| Crystal | Space group | System | Method | Remark | Top optical phonon [cm-1] |
|---|---|---|---|---|---|
| Ti3Ge4Si2 | C222 | - | DFT-PBEsol | without LO-TO splitting | 357 |
| NiCo₃Rh₂Ti₂ | Fmmm, orthorhombic | +2.4% uniaxial strain along [001], other dimensions held | DFT-PBEsol | without LO-TO splitting | 277 |
| SnSi₇ | Amm2, orthorhombic | - | PET-OMAD-S (machine-learned potential) | without LO-TO splitting | 482 |
| Ni₂Ir₂V | C2/m, monoclinic | - | DFT-PBEsol | without LO-TO splitting | 238 |
| IrCsSe₂ | P6₃/mmc, hexagonal | - | DFT (LDA) | without LO-TO splitting | 223 |
| ZnHg₂CdTeS₃ | Amm2, orthorhombic | +2.25% shear strain between [010] and [001] | GAM | without LO-TO splitting | 258 |
| GaZr₂N | R-3m, rhombohedral | - | DFT-r2SCAN | without LO-TO splitting | 503 |
| Al₃Ti₆C₂N | Cm, monoclinic | - | DFT-r2SCAN | without LO-TO splitting | 687 |
| NbTaZr | P3m1, trigonal | - | PET-OMat-S (machine-learned potential) | without LO-TO splitting | 149 |
| YSbO₃ | R3m, rhombohedral | - | MACE-MPA-0 (machine-learned potential) | without LO-TO splitting | 643 |
| TlAgTe | P-6m2, hexagonal | - | DFT-r2SCAN | without LO-TO splitting | 143 |
| GaHg₂AgTe₄ | I-42m, tetragonal | - | DFT-PBEsol | without LO-TO splitting | 192 |
| BaHOBr | P6₃mc, hexagonal | on the lattice of SrHOBr | vdW-DF2 | without LO-TO splitting | 3508 |
| Al₂MgTe₄ | I-4, tetragonal | - | DFT-r2SCAN | without LO-TO splitting | 329 |
| IrCdLiH₆ | F-43m, cubic | - | DFT-r2SCAN | without LO-TO splitting | 2172 |
| Al₃GaPAs₃ | Cm, monoclinic | - | DFT-r2SCAN | without LO-TO splitting | 418 |
| TiAl3-type InPd₃ | I4/mmm, tetragonal | - | DFT-r2SCAN | without LO-TO splitting | 199 |
| ZnRh₂Pt | Cmmm, orthorhombic | - | MACE-MPA-0 (machine-learned potential) | without LO-TO splitting | 213 |
| SnCu₂MgTe₄ | I-42m, tetragonal | - | DFT-r2SCAN | without LO-TO splitting | 268 |
| Cd4Zn3Te7 | R3m | - | DFT-r2SCAN | without LO-TO splitting | 191 |
| Cs2Li4Br5Cl | I-42m | at 1 GPa | DFT-HSE06 | without LO-TO splitting | 390 |
| AgNi3Al4 | Cmmm | - | DFT-HSE06 | without LO-TO splitting | 363 |
| ZrNH | F-43m, cubic | - | PET-OMAD-S (machine-learned potential) | without LO-TO splitting | 1151 |
| erbium oxysulfide | P-3m1, trigonal | - | SevenNet-0 (machine-learned potential) | without LO-TO splitting | 459 |
| bismuth oxysulfide | Pnnm, orthorhombic | - | DFT-HSE06 | without LO-TO splitting | 565 |
| In₅AlNi₂Co₄ | I4/mmm, tetragonal | - | MACE-MPA-0 (machine-learned potential) | without LO-TO splitting | 247 |
| ZnCdMgSe₃ | P1, triclinic | - | DFT-r2SCAN | without LO-TO splitting | 292 |
| SrGe₂S₃ | P-3m1, trigonal | - | DFT-PBEsol | without LO-TO splitting | 272 |
| chromium monoboride | Cmcm, orthorhombic | +2.4% shear strain between [100] and [010] | SevenNet-l3i5 (machine-learned potential) | without LO-TO splitting | 793 |
| RhYC₂ | Amm2, orthorhombic | +2% uniaxial strain along [010], other dimensions held | DFT-PBEsol | without LO-TO splitting | 1382 |
| Cd₄CsP₃ | P4/mmm, tetragonal | - | PET-OMat-S (machine-learned potential) | without LO-TO splitting | 248 |
| Cu₄ZnZr | F-43m, cubic | on the lattice of ZrAuCu4 | DFT-HSE06 | without LO-TO splitting | 322 |